Compound, System, Method, Remark, Nuclear quadrupole interaction constant C_Q(¹¹⁵In) [MHz]
amorphous InGaZnO₄ generated with a cooling rate of 270 K/ps, "In atom (bonded to 6 O; 2.92 Å from the defect) at interstitial H (charge -1; as a hydroxyl; nearest metals Zn at 2.6 Å, In at 2.7 Å, In at 2.7 Å, In at 2.7 Å and In at 2.9 Å)", LAK on r2SCAN geometries, "such values missed their lab check, which had only other elements; a learned potential made the glass; it may ionize in a larger cell; metals trap two of the electrons, and in HSE06 such forms are almost never as stable as charge +1; the sign means little, as η is near 1", 272